Calculated properties

Ag2 Cu1 Rb1 Se1 Te1 (space group Cm) was studied in r2SCAN, where its direction-averaged hole mass mh (harmonic mean) equals 0.555 m₀, its largest normal-mode wavenumber at the simulation cell's Brillouin-zone center equals 294.4 cm^-1 and its formation energy referenced to the P3m1 phases of RbCu3TeSe and RbAg3TeSe equals -5.685 meV/atom.

Al3 In2 P5 (space group I-4m2) was studied in r2SCAN, where its direction-averaged hole mass mh (harmonic mean) equals 0.305 m₀, its VRH shear modulus G equals 43.91 GPa, its polycrystalline Young's modulus (Hill) equals 111.8 GPa, its single-crystal elastic constant C11 equals 150.7 GPa and its single-crystal elastic constant C12 equals 34.19 GPa.

Within PBEsol, Cu2 Mn1 Te4 Zr1 (space group Fmm2) (remark: doubtful) is found to have a direction-averaged hole mass mh (harmonic mean) of 0.982 m₀.

Br4 Cs2 In1 Na1 (space group P2/m) was studied in TASK, where its direction-averaged hole mass mh (harmonic mean) equals 1.353 m₀.

O4 Pt1 Sr3 (space group I4/mmm) was studied in MVS (remark: doubtful), where its direction-averaged hole mass mh (harmonic mean) equals 2.316 m₀.

Br4 Cs1 In1 Rb2 (space group P2/m) was studied in optB88-vdW (remark: doubtful), where its direction-averaged hole mass mh (harmonic mean) equals 2.199 m₀.

BaAgBiTe3 (space group P21/m) was studied in mTASK (remark: doubtful), where its direction-averaged hole mass mh (harmonic mean) equals 0.782 m₀.

Al1 Hf1 Ir1 Os1 (space group F-43m) was studied in r2SCAN, where its direction-averaged hole mass mh (harmonic mean) equals 0.134 m₀.

Within vdW-DF-cx, strontium pyroniobate (space group C2/m) (remark: doubtful) is found to have a direction-averaged hole mass mh (harmonic mean) of 1.764 m₀.

Within PBEsol, Ag1 Al2 Cu1 Se4 (space group I-42m) is found to have a direction-averaged hole mass mh (harmonic mean) of 0.252 m₀, a VRH shear modulus G of 22.17 GPa, a polycrystalline Young's modulus (Hill) of 60.00 GPa, a single-crystal elastic constant C11 of 86.70 GPa and a single-crystal elastic constant C12 of 60.70 GPa.

Al1 As3 Ga2 (space group Cmc2_1) was studied in PBEsol+D3, where its direction-averaged hole mass mh (harmonic mean) equals 0.173 m₀.

Ir1 Rb1 Te2 (space group P6_3/mmc) was studied in SCAN, where its direction-averaged hole mass mh (harmonic mean) equals 1.315 m₀.